Computed values

Task: estimate the r2SCAN result for BeGe2O5 in Pnnm.
Answer: enthalpy of formation -2.1 eV atom⁻¹